Calculated properties

LDA run on TlPbI3 (I4/mcm) (remark: doubtful: it includes the strain energy of another functional's geometry) finished: E_f = -0.8 eV atom⁻¹
r²SCAN+D3(BJ) run on orthorhombic SrCaMgPAs (Cmc2₁) finished: E_f = -1.3 eV atom⁻¹
DD-RSH-CAM run on Cs2PtF4Cl2 (I4/mmm) finished: calculated E_gap = 6.1 eV
r²SCAN run on monoclinic Al₄Sb₃As (P2₁) finished: mean atomic volume = 25 Å³ per atom